DFT results

DFT-PBEsol gives boron-doped wurtzite GaN (8.33% of cation sites) ((0001) film, equibiaxial strain +1%, one SQS realization (Ga₄₄B₄N₄₈), lowest unconstrained path found for polarization switching in 48 f.u.) (remark: not checked against measurements) a barrier height for polarization switching of 108.2 meV per formula unit.
r2SCAN+rVV10 gives lanthanum-doped wurtzite GaN (16.7% of cation sites) ((0001) epitaxial film, biaxial strain of -1%, alloy modelled by one Ga₄₀La₈N₄₈ SQS, spatially uniform P reversal passing through hexagonal BN-like layers) (remark: not checked against measurements) a barrier height for polarization switching of 467.2 meV per formula unit, an energy of the switched state referenced to the as-built state, dopants staying on the same sites of 11.1 meV per formula unit and a spontaneous polarization P_s (half the switched charge along c) of 124.6 μC/cm2.
DFT (LDA) predicts that (Mg, Zr)-codoped w-AlN with Mg on 12.5% and Zr on 12.5% of cation sites (zero external stress, single Al₃₆Mg₆Zr₆N₄₈ SQS cell, lowest-lying free (unconstrained) switching path found, 48-f.u. cell) (remark: not checked against measurements) has a barrier height for polarization switching of 66.1 meV per formula unit.
DFT (LDA) predicts that polar orthorhombic (Pca21) ZrO2 with Y on 3.12% of the cation sites and F on 1.56% of the anion sites (stress-free, one quasi-random Zr31YO63F cell, uniform polarization reversal through the tetragonal structure) (remark: not checked against measurements) has a barrier height for polarization switching of 37.6 meV per formula unit, an energy of the switched state referenced to the as-built state, dopants staying on the same sites of 3.2 meV per formula unit and a spontaneous polarization P_s (half the switched charge along c) of 54.3 μC/cm2.
DFT-PBEsol predicts that ZrO₂:Mn (Pca2₁, 9.38% cation-site substitution, 4.69% of O sites vacant for charge balance) (zero stress, one Zr₂₉Mn₃O₆₁ SQS supercell, coherent switching, oxygen moving across the cation planes, Pbcm pathway) (remark: not checked against measurements; a more distorted form of the stress-free polar phase is lower) has a barrier height for polarization switching of 138.1 meV per formula unit, an energy of the switched state referenced to the as-built state, dopants staying on the same sites of 29.1 meV per formula unit and a spontaneous polarization P_s (half the switched charge along c) of 71.6 μC/cm2.
HSE06 on r2SCAN+rVV10 geometries predicts that indium-doped wurtzite Al₀.₆₇Sc₀.₃₃N (16.7% of cation sites) (zero pressure, single Al₂₄Sc₁₆In₈N₄₈ SQS realization, uniform (no nucleation or domain walls) switching through the layered hexagonal structure) (remark: not checked against measurements) has a barrier height for polarization switching of 126.9 meV per formula unit.
r2SCAN+rVV10 gives Hf₀.₅Zr₀.₅O₂:Sb (Pca2₁, 18.8% cation-site substitution, 4.69% of O sites vacant for charge balance) (zero external stress, single Hf₁₃Zr₁₃Sb₆O₆₁ SQS cell, lowest-lying free (unconstrained) switching path found, 32-f.u. cell) (remark: not checked against measurements) a barrier height for polarization switching of 74.3 meV per formula unit.
HSE06 on r2SCAN+rVV10 geometries predicts that the polar Pca2₁ phase of HfO₂ with 3.12 cat.% In and 3.12 cat.% Nb (zero stress, one Hf₃₀InNbO₆₄ SQS supercell, coherent switching, oxygen moving across the cation planes, Pbcm pathway) (remark: not checked against measurements) has a barrier height for polarization switching of 194.4 meV per formula unit.
DFT (LDA) predicts that wurtzite GaN with Zn on 25% of the cation sites and Si on 25% of the cation sites (stress-free, one quasi-random Ga24Zn12Si12N48 cell, uniform polarization reversal through the layered hexagonal structure) (remark: not checked against measurements) has a barrier height for polarization switching of 473.2 meV per formula unit, an energy of the switched state referenced to the as-built state, dopants staying on the same sites of 10.7 meV per formula unit and a spontaneous polarization P_s (half the switched charge along c) of 141.3 μC/cm2.
DFT (LDA) gives (Ca, Zr)-codoped w-GaN with Ca on 4.17% and Zr on 4.17% of cation sites (zero external stress, single Ga₄₄Ca₂Zr₂N₄₈ SQS cell, lowest-lying free (unconstrained) switching path found, 48-f.u. cell) (remark: not checked against measurements) a barrier height for polarization switching of 107.7 meV per formula unit.
HSE06 on r2SCAN+rVV10 geometries predicts that polar Pca2₁ ZrO₂ with cation-site Gd and anion-site F fractions of 3.12% and 1.56% respectively (zero stress, one Zr₃₁GdO₆₃F SQS supercell, coherent switching, oxygen moving across the cation planes, Pbcm pathway) (remark: not checked against measurements) has a barrier height for polarization switching of 160.2 meV per formula unit.
DFT-PBEsol predicts that ZrO₂:Sc (Pca2₁, 6.25% cation-site substitution, 1.56% of O sites vacant for charge balance) ((111) thin film, in-plane biaxial strain -3%, one Zr₃₀Sc₂O₆₃ quasirandom supercell, homogeneous ferroelectric switching with the path passing through the tetragonal polymorph) (remark: not checked against measurements) has a barrier height for polarization switching of 14.1 meV per formula unit, an energy of the switched state referenced to the as-built state, dopants staying on the same sites of -2.5 meV per formula unit and a spontaneous polarization P_s (half the switched charge along c) of 53.2 μC/cm2.
DFT (LDA) predicts that polar orthorhombic (Pca21) HfO2 with Y on 12.5% of the cation sites and Nb on 12.5% of the cation sites (stress-free, one quasi-random Hf24Y4Nb4O64 cell, uniform polarization reversal through the tetragonal structure) (remark: not checked against measurements) has a barrier height for polarization switching of 49.5 meV per formula unit, an energy of the switched state referenced to the as-built state, dopants staying on the same sites of -2.7 meV per formula unit and a spontaneous polarization P_s (half the switched charge along c) of 56.5 μC/cm2.
DFT-r2SCAN predicts that wurtzite AlN with Hf on 4.17% of the cation sites and C on 4.17% of the anion sites (stress-free, one quasi-random Al46Hf2C2N46 cell, uniform polarization reversal through the layered hexagonal structure) (remark: not checked against measurements) has a barrier height for polarization switching of 213.7 meV per formula unit, an energy of the switched state referenced to the as-built state, dopants staying on the same sites of 7.0 meV per formula unit and a spontaneous polarization P_s (half the switched charge along c) of 129.6 μC/cm2.
DFT-r2SCAN predicts that ZrO₂:Mg (Pca2₁, 3.12% cation-site substitution, 1.56% of O sites vacant for charge balance) ((001) film, equibiaxial strain -1%, one SQS realization (Zr₃₁MgO₆₃), lowest unconstrained path found for polarization switching in 32 f.u.) (remark: not checked against measurements; the path passes a structure below both polar states) has a barrier height for polarization switching of 29.9 meV per formula unit.
HSE06 on r2SCAN+rVV10 geometries gives the polar Pca2₁ phase of ZrO₂ with 3.12 cat.% Ca and 3.12 cat.% Mo (unstressed, one Zr₃₀CaMoO₆₄ SQS, uniform polarization inversion, polar → tetragonal → reversed polar) (remark: not checked against measurements) a barrier height for polarization switching of 23.2 meV per formula unit.
DFT (LDA) gives ZrO₂:Ba (Pca2₁, 3.12% cation-site substitution, 1.56% of O sites vacant for charge balance) ((111)-oriented film at +2% epitaxial strain, biaxial, one Zr₃₁BaO₆₃ special quasirandom structure, uniform switching in which polar layers become spacers and vice versa) (remark: not checked against measurements) a barrier height for polarization switching of 36.6 meV per formula unit, an energy of the switched state referenced to the as-built state, dopants staying on the same sites of 17.9 meV per formula unit and a spontaneous polarization P_s (half the switched charge along c) of 47.4 μC/cm2.
DFT-r2SCAN predicts that (Mg, Ta)-codoped w-AlN with Mg on 25% and Ta on 12.5% of cation sites (zero pressure, single Al₃₀Mg₁₂Ta₆N₄₈ SQS realization, uniform (no nucleation or domain walls) switching through the layered hexagonal structure) (remark: not checked against measurements) has a barrier height for polarization switching of 78.5 meV per formula unit, an energy of the switched state referenced to the as-built state, dopants staying on the same sites of -0.4 meV per formula unit and a spontaneous polarization P_s (half the switched charge along c) of 122.4 μC/cm2.
DFT (LDA) predicts that yttrium-doped wurtzite Al₀.₇₅Sc₀.₂₅N (12.5% of cation sites) (zero external stress, single Al₃₀Sc₁₂Y₆N₄₈ SQS cell, lowest-lying free (unconstrained) switching path found, 48-f.u. cell) (remark: not checked against measurements) has a barrier height for polarization switching of 50.7 meV per formula unit.
DFT (LDA) predicts that wurtzite ZnO with Mg on 25% of the cation sites, with the dopants confined to every second basal plane (stress-free, Zn36Mg12O48 cell, uniform polarization reversal through the layered hexagonal structure) (remark: not checked against measurements) has a barrier height for polarization switching of 72.3 meV per formula unit and an energy of the switched state referenced to the as-built state, dopants staying on the same sites of 0.1 meV per formula unit.
DFT (LDA) predicts that polar orthorhombic (Pca2_1) Hf₀.₅Zr₀.₅O₂, Ge on 3.12% of cation sites, uncompensated O vacancies on 3.12% of O sites (unstressed, one Zr₁₆Hf₁₅GeO₆₂ SQS, uniform polarization inversion, polar → tetragonal → reversed polar) (remark: not checked against measurements) has a barrier height for polarization switching of 41.0 meV per formula unit, an energy of the switched state referenced to the as-built state, dopants staying on the same sites of 25.7 meV per formula unit and a spontaneous polarization P_s (half the switched charge along c) of 51.4 μC/cm2.
DFT-PBEsol predicts that polar orthorhombic (Pca21) ZrO2 with Zn on 6.25% of the cation sites and compensating vacancies on 3.12% of the O sites (stress-free, one quasi-random Zr30Zn2O62 cell, uniform polarization reversal through the tetragonal structure) (remark: not checked against measurements) has a barrier height for polarization switching of 14.0 meV per formula unit, an energy of the switched state referenced to the as-built state, dopants staying on the same sites of 1.1 meV per formula unit and a spontaneous polarization P_s (half the switched charge along c) of 45.2 μC/cm2.
DFT-r2SCAN predicts that polar orthorhombic (Pca21) Hf0.5Zr0.5O2 with Gd on 6.25% of the cation sites, Ge on 3.12% of the cation sites and compensating vacancies on 1.56% of the O sites (stress-free, one quasi-random Zr15Hf14Gd2GeO63 cell, lowest unconstrained path found for polarization reversal in 32 formula units) (remark: not checked against measurements) has a barrier height for polarization switching of 28.8 meV per formula unit.
HSE06 on r2SCAN+rVV10 geometries gives wz-AlN with B on 8.33% of all cation sites, ordered into alternate cation layers along c (stress-free Al₄₄B₄N₄₈ supercell, lowest-barrier unconstrained polarization reversal pathway found in 48 f.u.) (remark: not checked against measurements) a barrier height for polarization switching of 82.2 meV per formula unit.
DFT-PBEsol gives polar orthorhombic (Pca2_1) ZrO₂, Sn on 6.25% of cation sites, uncompensated O vacancies on 3.12% of O sites (σ = 0, one Zr₃₀Sn₂O₆₂ SQS supercell, coherent polarization reversal with polar/spacer layer exchange) (remark: not checked against measurements) a barrier height for polarization switching of 53.1 meV per formula unit, an energy of the switched state referenced to the as-built state, dopants staying on the same sites of 42.5 meV per formula unit and a spontaneous polarization P_s (half the switched charge along c) of 48.9 μC/cm2.
HSE06 on r2SCAN+rVV10 geometries predicts that HfO₂:Fe (Pca2₁, 12.5% cation-site substitution, 3.12% of O sites vacant for charge balance) (zero external stress, single Hf₂₈Fe₄O₆₂ SQS cell, lowest-lying free (unconstrained) switching path found, 32-f.u. cell) (remark: not checked against measurements; the saddle is unconfirmed) has a barrier height for polarization switching of 63.9 meV per formula unit.
DFT-r2SCAN predicts that Hf₀.₅Zr₀.₅O₂:Mn (Pca2₁, 6.25% cation-site substitution, 3.12% of O sites vacant for charge balance) (σ = 0, one Hf₁₅Zr₁₅Mn₂O₆₂ SQS supercell, coherent polarization reversal with polar/spacer layer exchange) (remark: not checked against measurements) has a barrier height for polarization switching of 58.9 meV per formula unit, an energy of the switched state referenced to the as-built state, dopants staying on the same sites of 38.3 meV per formula unit and a spontaneous polarization P_s (half the switched charge along c) of 46.1 μC/cm2.
r2SCAN+rVV10 predicts that HfO₂ in space group Pca2₁ (No. 29) (film orientation (001), biaxial strain -2%, switching mode uniform, path with polar and spacer layers exchanged) (remark: not checked against measurements) has a barrier height for polarization switching of 90.6 meV per formula unit and a spontaneous polarization P_s (half the switched charge along c) of 60.4 μC/cm2.
DFT-r2SCAN predicts that lutetium-doped wurtzite AlN (4.17% of cation sites) (zero pressure, single Al₄₆Lu₂N₄₈ SQS realization, uniform (no nucleation or domain walls) switching through the layered hexagonal structure) (remark: not checked against measurements) has a barrier height for polarization switching of 226.4 meV per formula unit, an energy of the switched state referenced to the as-built state, dopants staying on the same sites of 0.0 meV per formula unit and a spontaneous polarization P_s (half the switched charge along c) of 131.8 μC/cm2.
HSE06 on r2SCAN+rVV10 geometries predicts that Hf₀.₅Zr₀.₅O₂:Mn (Pca2₁, 3.12% cation-site substitution, 1.56% of O sites vacant for charge balance) (zero external stress, single Zr₁₆Hf₁₅MnO₆₃ SQS cell, lowest-lying free (unconstrained) switching path found, 32-f.u. cell) (remark: not checked against measurements) has a barrier height for polarization switching of 44.8 meV per formula unit.
DFT (LDA) predicts that wurtzite GaN with Yb on 4.17% of the cation sites (stress-free, one quasi-random Ga46Yb2N48 cell, lowest unconstrained path found for polarization reversal in 48 formula units) (remark: not checked against measurements) has a barrier height for polarization switching of 114.7 meV per formula unit.
r2SCAN+rVV10 predicts that La–Ce co-doped polar o-phase HfO₂ (Pca2_1) with La on 6.25% and Ce on 3.12% of cation sites, compensated by vacancies on 1.56% of O sites (unstressed, one Hf₂₉La₂CeO₆₃ SQS, uniform polarization inversion, polar → tetragonal → reversed polar) (remark: not checked against measurements; the tetragonal structure is distorted) has a barrier height for polarization switching of 65.3 meV per formula unit, an energy of the switched state referenced to the as-built state, dopants staying on the same sites of 36.2 meV per formula unit and a spontaneous polarization P_s (half the switched charge along c) of 46.4 μC/cm2.